DFT results

Crystal; Case; Method; Remark; Result
t-phase HfO2 (P42/nmc) with 6.25% Al (cation-site basis) and 1.56% compensating O vacancies (O-site basis); zero pressure, one Hf30Al2O63 SQS; r²SCAN+rVV10; "this method missed its lab check; the tetragonal cell is distorted, and is tetragonal only on average"; "average low-frequency dielectric constant at constant strain 28.7; lowest principal static dielectric constant at constant strain 20.9; intermediate principal value of the clamped static dielectric tensor 30.8; largest principal low-frequency dielectric constant, clamped (fixed strain) 34.3"
Hf0.5Zr0.5O2:Ga (6.25 cat%) in the monoclinic P21/c phase with compensating V_O on 1.56% of sites; in-plane cell vectors of the polar phase's (001) plane scaled by +3% biaxial strain, own orientation of lowest energy, one special quasi-random Hf15Zr15Ga2O63 cell; r2SCAN; not checked against measurements; "average low-frequency dielectric constant at constant strain 19.0; clamped out-of-plane static permittivity, with the long and twofold axes both in the film plane 20.7; tr(ε_∞)/3 4.62; lowest principal static dielectric constant at constant strain 16.3; intermediate principal value of the clamped static dielectric tensor 19.6; largest principal low-frequency dielectric constant, clamped (fixed strain) 21.2"
C-substituted rutile TiO2 (1 C_Ti per 8-f.u. cell); stress-free, space group Cm, the ideal rutile cell's axes a ≤ b, single domain at 0 K and fixed strain; r²SCAN+rVV10 with PBEsol's Born charges and ε∞; "this method missed its lab check; the cell is polar, so this may be a frozen ferroelectric's response; undoped rutile TiO2 comes out much too soft"; "average static permittivity ⟨ε_s⟩ 75.0; static dielectric constant along a 65.2; static ε_r along b 66.6; c-axis static dielectric constant 93.3"
HfO2:Al (6.25 cat%) in the monoclinic P21/c phase with compensating V_O on 1.56% of sites; in-plane cell vectors of the polar phase's (001) plane scaled by +2% biaxial strain, own orientation of lowest energy, one special quasi-random Hf30Al2O63 cell; LDA; not checked against measurements; "average low-frequency dielectric constant at constant strain 17.1; clamped out-of-plane static permittivity, with the long and twofold axes both in the film plane 19.4; tr(ε_∞)/3 4.85; lowest principal static dielectric constant at constant strain 14.6; intermediate principal value of the clamped static dielectric tensor 17.4; largest principal low-frequency dielectric constant, clamped (fixed strain) 19.5"
tetragonal (P42/nmc) Hf0.5Zr0.5O2 with Sn on 6.25% of the cation sites and uncompensated vacancies on 1.56% of the O sites; stress-free, one quasi-random Hf15Zr15Sn2O63 cell; PBEsol; the same calculation in r2SCAN+rVV10 missed its lab check; "average low-frequency dielectric constant at constant strain 55.7; lowest principal static dielectric constant at constant strain 20.3; intermediate principal value of the clamped static dielectric tensor 59.5; largest principal low-frequency dielectric constant, clamped (fixed strain) 87.2"
Hf0.5Zr0.5O2:Sr (6.25 cat%) in the monoclinic P21/c phase with compensating V_O on 3.12% of sites; in-plane cell vectors of the polar phase's (111) plane scaled by 0% biaxial strain, own orientation of lowest energy, one special quasi-random Hf15Zr15Sr2O62 cell; r2SCAN; "not checked against measurements; the monoclinic phase is strongly distorted"; "average low-frequency dielectric constant at constant strain 22.7; clamped out-of-plane static permittivity, long axis ≈55° and twofold axis ≈55° from the film normal, normal within its acute angle 20.9; tr(ε_∞)/3 4.57; lowest principal static dielectric constant at constant strain 17.3; intermediate principal value of the clamped static dielectric tensor 22.5; largest principal low-frequency dielectric constant, clamped (fixed strain) 28.5"
P21/c monoclinic HfO2 with 6.25% Gd and 6.25% Sc cation-site substitution and 3.12% compensating O-site vacancies; zero pressure, one Hf28Gd2Sc2O62 SQS; PBEsol; -; "average low-frequency dielectric constant at constant strain 18.0; lowest principal static dielectric constant at constant strain 15.5; intermediate principal value of the clamped static dielectric tensor 18.4; largest principal low-frequency dielectric constant, clamped (fixed strain) 20.1"
Al/Ta co-substituted Pca2₁ ZrO2 (Al on 6.25% of cation sites, Ta on 6.25% of cation sites); zero pressure, one Zr28Al2Ta2O64 SQS; r2SCAN; -; "average low-frequency dielectric constant at constant strain 27.4; static dielectric constant along the long a axis at fixed strain 21.1; κ along b (static, fixed strain) 29.8; κ along the polar axis c (static, fixed strain) 31.3"
(110)-oriented SrTiO3/SrHfO3 perovskite superlattice; 1 and 1 cation planes in turn, stress-free, space group P21, pseudocubic axes a ≤ b, single domain at 0 K and fixed strain; r²SCAN+rVV10 with PBEsol's Born charges and ε∞; "this method missed its lab check; the cell is polar, so this may be a frozen ferroelectric's response; omits the quantum motion that keeps real SrTiO3 non-polar"; "average static permittivity ⟨ε_s⟩ 38.4; total (electronic + ionic) out-of-plane dielectric constant 50.7; static dielectric constant along a 45.8; static ε_r along b 43.9; c-axis static dielectric constant 25.4"
oxygen-deficient m-HfO2, S.G. P21/c, 1.56% of the oxygen sublattice vacant without charge compensation; lattice-matched to the (001) plane of the polar phase at +2% biaxial strain, in its own lowest-energy orientation, Hf32O63 supercell; PBEsol; not checked against measurements; "average low-frequency dielectric constant at constant strain 18.2; clamped out-of-plane static permittivity, with the long and twofold axes both in the film plane 21.0; tr(ε_∞)/3 5.10; lowest principal static dielectric constant at constant strain 15.2; intermediate principal value of the clamped static dielectric tensor 18.3; largest principal low-frequency dielectric constant, clamped (fixed strain) 21.1"
t-phase Hf0.5Zr0.5O2 (P42/nmc) with 6.25% Lu (cation-site basis) and 1.56% compensating O vacancies (O-site basis); in-plane cell vectors of the polar phase's (111) plane scaled by 0% biaxial strain, own orientation of lowest energy, one special quasi-random Hf15Zr15Lu2O63 cell; PBEsol; the same calculation in r2SCAN+rVV10 missed its lab check; "average low-frequency dielectric constant at constant strain 46.5; strain-clamped static relative permittivity normal to the film, c axis at about 55° to the normal 44.6; lowest principal static dielectric constant at constant strain 21.2; intermediate principal value of the clamped static dielectric tensor 57.9; largest principal low-frequency dielectric constant, clamped (fixed strain) 60.3"
t-phase ZrO2 (space group P42/nmc) with 6.25 cation% Ti; in-plane cell vectors of the polar phase's (111) plane scaled by +3% biaxial strain, own orientation of lowest energy, one special quasi-random Zr30Ti2O64 cell; r2SCAN; "the same calculation in r2SCAN+rVV10 missed its lab check; the tetragonal cell is distorted, and is tetragonal only on average"; "average low-frequency dielectric constant at constant strain 61.5; strain-clamped static relative permittivity normal to the film, c axis at about 55° to the normal 32.4; lowest principal static dielectric constant at constant strain 18.6; intermediate principal value of the clamped static dielectric tensor 38.1; largest principal low-frequency dielectric constant, clamped (fixed strain) 127.9"
polar orthorhombic ZrO2 (Pca2₁) with N on 3.12% of anion sites, charge-compensated by vacancies on 1.56% of O sites; Zr32O61N2 cell, film with (111) orientation at +2% equibiaxial strain; r²SCAN+rVV10; not checked against measurements; "average low-frequency dielectric constant at constant strain 27.5; clamped out-of-plane dielectric constant of the film (static) 27.1; tr(ε_∞)/3 5.13; static dielectric constant along the long a axis at fixed strain 22.6; κ along b (static, fixed strain) 28.9; κ along the polar axis c (static, fixed strain) 31.0"
polar orthorhombic (Pca21) ZrO2 with Ce on 12.5% of the cation sites; (001)-oriented film at +2% biaxial strain, single Zr28Ce4O64 special quasirandom structure; r2SCAN; not checked against measurements; "average low-frequency dielectric constant at constant strain 32.0; clamped out-of-plane dielectric constant of the film (static) 35.2; tr(ε_∞)/3 5.28; static dielectric constant along the long a axis at fixed strain 24.6; κ along b (static, fixed strain) 36.1; κ along the polar axis c (static, fixed strain) 35.2"
anatase TiO2 with 1 B for Ti and 1 Ta for Ti in 8 formula units; lowest arrangement found, stress-free, space group P1, the ideal anatase cell's axes a ≤ b, single domain at 0 K and fixed strain; LDA; "the same calculation in r2SCAN+rVV10 missed its lab check; the cell is polar, so this may be a frozen ferroelectric's response"; "average static permittivity ⟨ε_s⟩ 34.0; static dielectric constant along a 39.1; static ε_r along b 40.8; c-axis static dielectric constant 22.1"
tetragonal (P42/nmc) ZrO2 with Ge on 6.25% of the cation sites; clamped to the polar phase's (001) plane at -2% biaxial strain, in its own lowest orientation, one quasi-random Zr30Ge2O64 cell; r²SCAN+rVV10; this method missed its lab check; "average low-frequency dielectric constant at constant strain 34.2; clamped out-of-plane static dielectric constant with the c axis lying in the film plane 43.7; lowest principal static dielectric constant at constant strain 19.6; intermediate principal value of the clamped static dielectric tensor 39.4; largest principal low-frequency dielectric constant, clamped (fixed strain) 43.8"
t-phase ZrO2 (P42/nmc) with 3.12% Zn (cation-site basis) and 1.56% compensating O vacancies (O-site basis); in-plane cell vectors of the polar phase's (111) plane scaled by +2% biaxial strain, own orientation of lowest energy, one special quasi-random Zr31ZnO63 cell; PBEsol; "the same calculation in r2SCAN+rVV10 missed its lab check; the tetragonal cell is distorted, and is tetragonal only on average"; "average low-frequency dielectric constant at constant strain 36.7; strain-clamped static relative permittivity normal to the film, c axis at about 55° to the normal 30.6; lowest principal static dielectric constant at constant strain 21.9; intermediate principal value of the clamped static dielectric tensor 38.2; largest principal low-frequency dielectric constant, clamped (fixed strain) 49.9"
polar orthorhombic (Pca21) ZrO2 with Ge on 3.12% of the cation sites; zero pressure, one Zr31GeO64 SQS; r2SCAN; -; "average low-frequency dielectric constant at constant strain 26.4; static dielectric constant along the long a axis at fixed strain 21.5; κ along b (static, fixed strain) 28.9; κ along the polar axis c (static, fixed strain) 28.7"
SrHfO3 in its perovskite form; (001)-oriented film under +2% biaxial strain, Pnma phase, pseudocubic axes with a ≤ b, single domain, constant strain, T = 0 K; LDA; not checked against measurements; "average static permittivity ⟨ε_s⟩ 33.4; out-of-plane static dielectric constant 26.2; static dielectric constant along a 37.1; static ε_r along b 37.1; c-axis static dielectric constant 26.2"
t-phase HfO2 (space group P42/nmc) with 12.5 cation% Ti; in-plane cell vectors of the polar phase's (111) plane scaled by -2% biaxial strain, own orientation of lowest energy, one special quasi-random Hf28Ti4O64 cell; LDA; "the same calculation in r2SCAN+rVV10 missed its lab check; the tetragonal cell is distorted, and is tetragonal only on average; linear only in small fields; functionals disagree widely"; "average low-frequency dielectric constant at constant strain 33.2; strain-clamped static relative permittivity normal to the film, c axis at about 55° to the normal 28.4; lowest principal static dielectric constant at constant strain 19.9; intermediate principal value of the clamped static dielectric tensor 32.6; largest principal low-frequency dielectric constant, clamped (fixed strain) 47.1"
anatase-phase TiO2 with 2 Sr substituted for Ti and 2 O atoms removed in a cell of 8 formula units; most stable of the configurations tested, unstressed P-1 structure, axes as in ideal anatase with a ≤ b, single-domain constant-strain values at 0 K; r²SCAN+rVV10 with PBEsol's Born charges and ε∞; "this method missed its lab check; the anatase cell is probably only metastable; the anatase cell is partly reconstructed"; "average static permittivity ⟨ε_s⟩ 14.8; static dielectric constant along a 15.0; static ε_r along b 12.5; c-axis static dielectric constant 16.8"
perovskite SrTiO3 with 1 La for Sr and 1 Al for Ti in 8 formula units; one quasi-random cell, stress-free, space group P1, pseudocubic axes a ≤ b ≤ c, single domain at 0 K and fixed strain; LDA; "the same calculation in r2SCAN+rVV10 missed its lab check; the cell is polar, so this may be a frozen ferroelectric's response; omits the quantum motion that keeps real SrTiO3 non-polar"; "average static permittivity ⟨ε_s⟩ 196; static dielectric constant along a 156; static ε_r along b 193; c-axis static dielectric constant 238"
Hf0.5Zr0.5O2:Sc (6.25 cat%) in the monoclinic P21/c phase with compensating V_O on 1.56% of sites; in-plane cell vectors of the polar phase's (111) plane scaled by -2% biaxial strain, own orientation of lowest energy, one special quasi-random Hf15Zr15Sc2O63 cell; r²SCAN+rVV10; "not checked against measurements; the monoclinic phase is strongly distorted"; "average low-frequency dielectric constant at constant strain 22.0; clamped out-of-plane static permittivity, long axis ≈55° and twofold axis ≈55° from the film normal, normal within its acute angle 21.6; tr(ε_∞)/3 4.71; lowest principal static dielectric constant at constant strain 16.8; intermediate principal value of the clamped static dielectric tensor 21.6; largest principal low-frequency dielectric constant, clamped (fixed strain) 27.6"
monoclinic (P21/c) Hf0.5Zr0.5O2 with S on 6.25% of the anion sites; stress-free, one quasi-random Hf16Zr16O60S4 cell; r²SCAN+rVV10; -; "average low-frequency dielectric constant at constant strain 20.7; lowest principal static dielectric constant at constant strain 17.5; intermediate principal value of the clamped static dielectric tensor 21.4; largest principal low-frequency dielectric constant, clamped (fixed strain) 23.3"